First-principles data

DFT-HSE06 predicts that Rh10SiGe5 in Pm has a formation energy of -0.72 eV/atom.